Simulation summary

[DFT (PBEsol)] a 2-atom Mg cluster on Mo(110), lowest form found, unreacted with the surface (remark: the same calculation in r2SCAN+rVV10 missed its lab check): energy released per atom when isolated adatoms aggregate into the cluster (positive if exothermic) = 0.04 eV, adatom detachment energy (one atom, final state an isolated adatom) = 0.08 eV, energy per atom relative to the bulk metal = -0.54 eV, energy released per atom on forming the adsorbed cluster from free gas-phase atoms (positive if exothermic) = 2.26 eV
[DFT-LDA] Sc-W co-doped Pbcn HfO2 (12.5 cat.% Sc, 6.25 cat.% W), 0 GPa, Hf26Sc4W2O64 quasirandom supercell, single configuration (remark: not checked against measurements): total energy difference with respect to the polar Pca2_1 polymorph = 89.8 meV per formula unit
[DD-RSH-CAM] ordered Hf0.5Zr0.5O2 (P-1), point defect Re_Hf, chemically ordered alloy: spectral width of the emission at T = 300 K (h⁺ capture, initial q = 0) = 0.77 eV
[DFT (r2SCAN)] amorphous ternary oxide containing indium and gallium in a mole ratio of 2 to 1, O atom (neighbours Ga at 1.81 Å (which has 4 O), Ga at 1.90 Å (4 O), In at 2.13 Å (6 O); 3.4 Å from the defect) at an O vacancy (charge 0; the missing O was bonded to 1 In and 2 Ga; nearest metals In at 1.5 Å, Ga at 1.9 Å, In at 3.2 Å, Ga at 3.2 Å and Ga at 3.4 Å) (remark: such values missed their lab check; a learned potential made the glass; includes a lasting rearrangement of the glass): oxygen-17 quadrupolar coupling C_Q = 5.38 MHz, EFG asymmetry parameter η = 0.64
[ωB97X-D3(BJ)] gas-phase protolysis Pt(CH3)3Cp + HCl → Pt(CH3)3Cl + CpH: length of the reacting Pt–C bond in the first reactant = 2.32 Å, Mayer bond index for the Pt-C bond that reacts in the first reactant = 1.37, Hirshfeld charge q_Pt in reactant 1 = 0.49 e, length of the hydrogen–chlorine bond that reacts in the second reactant = 1.28 Å, Mayer bond index for the H-Cl bond that reacts in the second reactant = 0.99
[PBE0-D3(BJ)/SMD//B3LYP-D4] the aqueous cleavage of the Si-Br bond of Si(SiH3)3-Br (a cluster model of silicon after a halogen's etch) by H3PO4, 3 further explicit waters, etchant at 1 mol/L, associative path (remark: this method missed its lab check): Δ‡G at 25 °C (greatest increase from the reactants or any preceding local minimum) = 30.3 kJ mol⁻¹, log10 of the pseudo-first-order Eyring rate constant per bond in s⁻¹ at 25 °C and 1 mol/L etchant = 7.5
[r²SCAN with half a core hole] amorphous ternary oxide containing indium and gallium in a mole ratio of 3 to 1, O atom (neighbours Ga at 1.98 Å (which has 5 O), Ga at 2.03 Å (5 O), In at 2.22 Å (6 O), In at 2.24 Å (6 O)), defect-free, melt-quenched sample 7, broadened by 1 eV, energy scale aligned to the experimental peak of ZnO (remark: not checked against measurements; a learned potential made the glass): cross section at the 1st of 3 maxima in the O K-edge NEXAFS spectrum = 1.21 Mb, peak absorption cross section at the oxygen K edge (2nd peak out of 3) = 1.18 Mb, O K-edge NEXAFS cross section at the 3rd of 3 maxima = 0.81 Mb
[r²SCAN on HSE06 geometries] β-gallium(III) oxide, point defect Mo_Ga, charge +2, spin 1/2, on the Ga site with 6 O at a mean 2.00 Å, about Cs symmetry, nucleus: Mo with 6 O at 1.90 to 2.09 Å, part of the defect and with the most spin (remark: not checked against measurements): molybdenum-95 NQCC = -3.85 MHz
[TASK] interstitial H near the interface of pseudomorphic In0.5Ga0.5As on InP(001), 7.0 Å into the InP from interface 1, bonded to 1 P at charge +1, bonded to 1 In at charge -1 (remark: one site in one model; its depth differs with its charge; the same calculation in HSE06 missed its lab check): ε(+1/-1) − E_VBM, In0.5Ga0.5As = 0.75 eV
[DFT (PBEsol)] a-InGaZnO4 (6.9 OH/nm²), band of the antisymmetric Hf-Cl stretch of Cl bonded to Hf (one mode per cell) at the reacting site after the step O-H* + O-HfCl3* → (O)2HfCl2* + HCl (earlier: HfCl4 binds at O-H and loses Cl as HCl), A_cell = 1.2 nm² (remark: such values missed their lab check in r2SCAN+rVV10; one small patch, and a learned potential made the glass; the product may have lower forms): wave number (harmonic) = 374 1/cm
[PBE0-D3(BJ) on r²SCAN+rVV10 geometries] Hf2Si2O5N2 (amorphous), one N2 molecule, lowest-energy site in one cell, centered 3.06 Å from the nearest atom of the pristine glass, shortest contact N–Hf 2.63 Å (remark: not checked against measurements; a learned potential made the glass): incorporation energy E_inc (free-gas reference, negative means bound) = -0.53 eV
[r²SCAN+rVV10] low-cristobalite SiO2(101) carrying 4.9 single silanol (≡Si–OH) sites per nm², etch step (*O)Si(CH3)3 + HF(g) + H2O(g) → *OH + H2O(g) + SiF(CH3)3(g) (HF breaking the last Si-O back bond, with H2O as the proton's relay), 1.63 nm² slab model: Si-F distance at the transition state (a bond that the reaction forms) = 1.90 Å, O-H distance at the TS (shorter of the two bonds formed) = 1.04 Å, O···H distance in the TS, longer of the two bonds that form = 1.19 Å, fluorine–hydrogen separation in the transition state for the bond that breaks = 1.39 Å, oxygen–hydrogen separation in the transition state for the bond that breaks = 1.23 Å, silicon–oxygen separation in the transition state for the bond that breaks = 1.86 Å
[dielectric-dependent r²SCAN hybrid on r²SCAN geometries] AlN (P63mc), interstitial Mg at the threading edge (a-type) dislocation, Burgers vector 1/3⟨11-20⟩, line along [0001], glide plane (1-100), core structure: 4 ring, one defect per 10.0 Å of line (remark: the same calculation in r2SCAN missed its lab check in Si; the clean core has a lower form, which was corrected for; the core shifts or is rebuilt, so it depends on the defects' spacing): binding energy to the dislocation (positive = attractive) for a mid-gap Fermi level, charge state 0 at the core and +2 in the bulk = 4.81 eV
[r²SCAN+rVV10] clean C54-TiSi2(001) slab, C atom (bonded to 3 H and N; C-N 1.47 Å; one of 4 alike) of intact adsorbed Sn(NMe2)4, at a coverage of 0.64/nm² (remark: the thin slab distorts; the surface is metastable, as it has a lower form; partly dissociated, with a bond stretched by over 18%; at best metastable, as a reacted form is lower): shortest C–H bond length = 1.09 Å, maximum C–H bond length = 1.10 Å, vertical distance above the highest heavy atom of the adsorbate-free surface = 3.0 Å
[hybrid DFT (HSE06)] monoclinic (P21/c) HfO2 with Al on 3.12% of cation sites and H on 1.56% of anion sites, 0 GPa, Hf31AlO63H quasirandom supercell, single configuration: one third of the trace of the static dielectric tensor at fixed strain = 16.6, smallest principal component of the clamped static dielectric tensor = 14.1, intermediate principal static dielectric constant (strain-clamped) = 17.2, maximum principal value of the clamped static dielectric tensor (constant strain) = 18.6
[ωB97M-V//ωB97X-D3(BJ)] gaseous GaCl2(iPr-amd), name: dichloro(N,N'-diisopropylacetamidinato)gallium: N 2p character of the orbital vacated on vertical ionization = 85 %, C 2p character of the orbital vacated on vertical ionization = 8 %, √⟨r²⟩ of the orbital emptied upon vertical ionization = 1.9 Å